Simulation summary

orthorhombic ZnBeSe2 (Pna21) was studied in r2SCAN + spin-orbit coupling, where its depth of the split-off band below the valence-band maximum equals 0.40 eV, its hole-band spin splitting equals 0.00 meV and its conduction-band spin splitting equals 0.00 meV.
tetragonal Na4OAt2 (I4/mmm) was studied in r2SCAN + spin-orbit coupling, where its depth of the split-off band below the valence-band maximum equals 0.37 eV, its hole-band spin splitting equals 0.00 meV, its valence-band spin-splitting coefficient α equals 0.00 eV Å, its conduction-band spin splitting equals 0.00 meV and its conduction-band spin-splitting coefficient α equals 0.00 eV Å.
LiCu3TiS4 (P-43m) was studied in r2SCAN + spin-orbit coupling, where its depth of the split-off band below the valence-band maximum equals 0.056 eV, its hole-band spin splitting equals 0.00 meV and its conduction-band spin splitting equals 0.00 meV.
tetragonal Li2AgAsSe4 (I-4) was studied in r2SCAN + spin-orbit coupling, where its depth of the split-off band below the valence-band maximum equals 0.25 eV, its hole-band spin splitting equals 0.00 meV, its conduction-band spin splitting equals 5 meV and its conduction-band spin-splitting coefficient α equals 0.10 eV Å.
Within r2SCAN + spin-orbit coupling, tetragonal ZnGa2SiAs4 (I-42m) is found to have a depth of the split-off band below the valence-band maximum of 0.30 eV, a hole-band spin splitting of 1 meV, a valence-band spin-splitting coefficient α of 0.15 eV Å and a conduction-band spin splitting of 0.00 meV.
Within r2SCAN + spin-orbit coupling, cubic ordered Ga0.25Al0.75P (P-43m) is found to have a depth of the split-off band below the valence-band maximum of 0.064 eV, a hole-band spin splitting of 0.00 meV and a conduction-band spin splitting of 0.00 meV.
tetragonal Li2HgBr4 (I-4) was studied in r2SCAN + spin-orbit coupling, where its depth of the split-off band below the valence-band maximum equals 0.43 eV, its hole-band spin splitting equals 0.00 meV and its conduction-band spin splitting equals 0.00 meV.
NaAt (Fm-3m) was studied in r2SCAN + spin-orbit coupling, where its depth of the split-off band below the valence-band maximum equals 3.23 eV, its hole-band spin splitting equals 0.00 meV, its valence-band spin-splitting coefficient α equals 0.00 eV Å, its conduction-band spin splitting equals 0.00 meV and its conduction-band spin-splitting coefficient α equals 0.00 eV Å.